DFT results

formula; symmetry; system; method; remark; result
PbCrNb; No. 189; -; PW91; -; "average DOS within approximately ±0.2 eV of the Fermi level 0.776 states/eV per atom; electron spin polarization in an energy window around EF -20.53 %; largest local spin magnetic moment μ_spin 3.091 μ_B"
CoIr2; P-3m1; +3% biaxial strain in the (0001) plane; DFT-r2SCAN; -; "average DOS within approximately ±0.2 eV of the Fermi level 1.028 states/eV per atom; average band velocity magnitude at EF 4.565 10⁵ m/s; electron spin polarization in an energy window around EF -22.04 %; largest local spin magnetic moment μ_spin 1.868 μ_B"
Cu3Au-type SnPt3; -; at 7.5 GPa; DFT-PBE; -; "average DOS within approximately ±0.2 eV of the Fermi level 0.291 states/eV per atom; average band velocity magnitude at EF 3.225 10⁵ m/s"
NbBaPO2; No. 123; -; DFT-PBEsol; -; "average DOS within approximately ±0.2 eV of the Fermi level 0.264 states/eV per atom; isotropic shear modulus μ (Hill approximation) 72.49 GPa; VRH Young's modulus 184.0 GPa; elastic stiffness coefficient c11 259.2 GPa; elastic stiffness coefficient c12 129.0 GPa; elastic stiffness coefficient c13 46.03 GPa"
In3Au3Co2; No. 156; +3% uniaxial strain along [0001]; rVV10; -; "average DOS within approximately ±0.2 eV of the Fermi level 0.670 states/eV per atom; electron spin polarization in an energy window around EF -29.30 %; largest local spin magnetic moment μ_spin 1.756 μ_B; axial stress under uniaxial loading (tensile positive) 0.207 GPa"
Cu3Au-type Pt3Sc; -; -; DFT-PBEsol; -; "average DOS within approximately ±0.2 eV of the Fermi level 0.660 states/eV per atom; average band velocity magnitude at EF 3.980 10⁵ m/s; isotropic shear modulus μ (Hill approximation) 108.9 GPa; VRH Young's modulus 282.1 GPa; elastic stiffness coefficient c11 335.5 GPa; elastic stiffness coefficient c12 175.9 GPa"
VTiO3; Pm-3m; at 4 GPa; PBE+U; -; "average DOS within approximately ±0.2 eV of the Fermi level 0.610 states/eV per atom; electron spin polarization in an energy window around EF 98.52 %; largest local spin magnetic moment μ_spin 2.671 μ_B"
Ti2ZrN3; No. 164; -1.5% biaxial strain in the (10-10) plane; DFT-PBEsol; -; "average DOS within approximately ±0.2 eV of the Fermi level 0.350 states/eV per atom; strain energy Es 8.572 meV atom⁻¹; half-trace of the in-plane stress tensor (compression negative) -8.965 GPa"
WP; No. 194; at 2.5 GPa, started as NiAs type; optB86b-vdW; -; "average DOS within approximately ±0.2 eV of the Fermi level 0.382 states/eV per atom; average band velocity magnitude at EF 6.723 10⁵ m/s; ΔH relative to the WC structure type 67.78 meV atom⁻¹"
NbTaP2; No. 187; -; LDA+SOC; -; "average DOS within approximately ±0.2 eV of the Fermi level 0.589 states/eV per atom; average band velocity magnitude at EF 3.441 10⁵ m/s"
SrGa2Zn2; Imm2; -; DFT-PBE; -; average DOS within approximately ±0.2 eV of the Fermi level 0.354 states/eV per atom
MoWS4; No. 10; -; PBE+D3(BJ); -; average DOS within approximately ±0.2 eV of the Fermi level 0.343 states/eV per atom
HfTi2CN2; No. 139; -4.5% uniaxial strain along [001], other dimensions held; DFT-PBEsol; -; "average DOS within approximately ±0.2 eV of the Fermi level 0.331 states/eV per atom; strain energy Es 50.40 meV atom⁻¹; axial stress under uniaxial loading (tensile positive) -37.92 GPa"
CoRu; No. 166; -; DFT-PBEsol; not the ground state; "average DOS within approximately ±0.2 eV of the Fermi level 1.379 states/eV per atom; average band velocity magnitude at EF 4.053 10⁵ m/s; electron spin polarization in an energy window around EF -8.30 %; largest local spin magnetic moment μ_spin 0.917 μ_B; energy per atom referenced to the P3m1 structure 65.73 meV atom⁻¹"
ScBN2; No. 123; -; DFT-PBEsol; doubtful; average DOS within approximately ±0.2 eV of the Fermi level 0.157 states/eV per atom
VTa3C2N2; No. 156; -; PW91; -; average DOS within approximately ±0.2 eV of the Fermi level 0.577 states/eV per atom
In4GaAsSb4; R3m; -; DFT (LDA); -; average DOS within approximately ±0.2 eV of the Fermi level 0.050 states/eV per atom
InTaScC; No. 186; +0.8% biaxial strain in the (0001) plane; DFT-PBE; -; average DOS within approximately ±0.2 eV of the Fermi level 0.273 states/eV per atom
CoRe2Si; No. 216; on the lattice of Mn2CoSi; DFT-r2SCAN; -; "average DOS within approximately ±0.2 eV of the Fermi level 0.358 states/eV per atom; average band velocity magnitude at EF 4.780 10⁵ m/s; electron spin polarization in an energy window around EF -4.79 %; largest local spin magnetic moment μ_spin 1.486 μ_B"
WReS4; P-6m2; -; DFT (LDA); -; average DOS within approximately ±0.2 eV of the Fermi level 0.534 states/eV per atom
Er2CuAl3; R-3m; -; DFT-PBEsol; -; "average DOS within approximately ±0.2 eV of the Fermi level 4.925 states/eV per atom; electron spin polarization in an energy window around EF -89.45 %; largest local spin magnetic moment μ_spin 2.463 μ_B"
orthorhombic PtSi; -; +2% uniaxial strain along [010]; DFT-PBEsol; -; "average DOS within approximately ±0.2 eV of the Fermi level 0.223 states/eV per atom; strain energy Es 3.245 meV atom⁻¹; axial stress under uniaxial loading (tensile positive) 3.318 GPa"
CoMoTi2; No. 123; -; DFT-r2SCAN; -; "average DOS within approximately ±0.2 eV of the Fermi level 0.984 states/eV per atom; average band velocity magnitude at EF 2.714 10⁵ m/s; largest local spin magnetic moment μ_spin 0.000 μ_B"
VNbTaN3; No. 156; -; MS2; -; average DOS within approximately ±0.2 eV of the Fermi level 0.085 states/eV per atom